DFT results

Within PBEsol, orthorhombic RuCo4Si5 in Cmmm is found to have a density of 7.287 g/cm³, a mean distance to the nearest neighbour of 2.375 Å, a lattice constant a of 3.896 Å, a lattice constant b of 19.30 Å, a lattice constant c of 2.892 Å and a mean distance from Si to its 8 nearest neighbours of 2.419 Å.
Within r2SCAN, monoclinic Co2Ge3O8 in C2/m is found to have a calculated widest gap near the Fermi level of 1.595 eV and a calculated gap between filled and empty levels of 1.595 eV.